Simulation summary

Q: What does RPBE on r²SCAN geometries give for Na_Ti in a-TiB2 (averaged over the different sites) (remark: not checked against measurements; a learned potential made the glass; some hops end in hardly any well; sites were chosen for an easy hop of the host's atom)?
A: The migration energy for exchange with a neighbouring Ti vacancy is 0.61 eV and the vacancy-hop activation energy relative to Ti self-diffusion (migration barrier difference minus binding energy) is -1.28 eV.

Q: What does PBEsol on r²SCAN geometries give for Bi on Ti's site in amorphous Ti38B25N37 (mean over sites) (remark: not checked against measurements; a learned potential made the glass; other atoms move most in some hops; some hops end in hardly any well; sites were chosen for an easy hop of the host's atom)?
A: The migration energy for exchange with a neighbouring Ti vacancy is 0.50 eV.

Task: estimate the RPBE on r²SCAN geometries result for Pd_Ti in a-Ti38B25N37 (averaged over the different sites) (remark: not checked against measurements; a learned potential made the glass; sites were chosen for an easy hop of the host's atom).
Answer: migration energy for exchange with a neighbouring Ti vacancy 0.64 eV